Simulation summary

When tetragonal Mg<sub>2</sub>YSi<sub>2</sub> in P4/mmm (+1.6% (001) biaxial strain, out-of-plane dimension fixed) is calculated with HSEsol, the wavenumber of the lowest-lying optical phonon at the Brillouin zone centre (negative if imaginary) is 139.1 cm^-1.
We ran DFT (PBEsol) on monoclinic Cu<sub>2</sub>NiSiO<sub>4</sub> in P2/m (-0.8% [001] uniaxial strain) and found that its magnetization M is 0.2 Bohr magnetons per atom.